First-principles data

Q: What does DFT (LDA) give for hexagonal TiNb2MoN4 [P-6m2]?
A: The cell volume per atom is 10 Å3/atom.

Task: estimate the Boltzmann equation in PET-OMAD, on a structure that the potential relaxed and DFT didn't result for monoclinic PtI3 [C2/c] (temperature: 300).
Answer: κ_C/(κ_P + κ_C) at 300 K (phonon BTE, ML potential) 31 %, 4-phonon scattering normalised by total scattering for heat-transporting modes at 300 K (phonon Boltzmann equation, MLFF) 18 % and Λ at κ_cum/κ_L = 0.5 (MLP-based phonon BTE, 300 K) 6.7 nm